First-principles data

## hexagonal La2O3 (space group P-3m1), Zr on La's site, charge 0, spin 1/2, about Cs symmetry, nucleus: La with 7 O at 2.37 to 2.78 Å, 3.53 Å from the atom with the most spin, mean of 2 alike
PBEsol on HSE06 geometries results
remark: hardly checked against measurements for such a metal; this charge is never the stable one; the isotropic part lacks core polarization
¹³⁹La Fermi contact hyperfine coupling: -5.08 MHz
axial component T of the ¹³⁹La A-tensor (A∥ = a_iso + 2T): 1.37 MHz